Computed values

compound & symmetry & method & remark & formation enthalpy [eV atom⁻¹] \\
\hline
orthorhombic Y$_{6}$Zn$_{3}$Al$_{2}$Ga & No. 71 & r²SCAN & - & -0.5 \\
cubic CaCdCu$_{4}$ & No. 216 & WC & - & -0.1 \\
trigonal TiVSeTe$_{3}$ & No. 156 & r²SCAN+rVV10 & - & -0.6 \\
MgCd₂AsClI₂ & #6 & PET-MAD-S 1.6 (machine-learned potential) & - & -0.9 \\
tetragonal ScRu$_{2}$P$_{2}$ & No. 139 & MACE-MPA-0 (machine-learned potential) & - & -0.9 \\
monoclinic Nb$_{2}$Mo$_{4}$IrAl & No. 6 & GGA-PBEsol & - & -0.2 \\
orthorhombic WGeSi & No. 22 & SevenNet-l3i5 (machine-learned potential) & doubtful: it relaxed to a cell whose proportions differ from the given one's by over 8% & -0.1 \\
rhombohedral YCuSe$_{2}$ & No. 166 & GGA-PBEsol & - & -1.1 \\
tetragonal SrHfPd$_{2}$Al & No. 119 & MS1 & - & -0.6 \\
tetragonal SrLa$_{2}$ & No. 139 & LDA & - & 0.1 \\
triclinic BeZnPb$_{2}$SbPAs$_{2}$ & No. 1 & PET-MAD-S 1.6 (machine-learned potential) & - & -0.1 \\
Ir7In & Fm-3m & LDA & - & 0.0 \\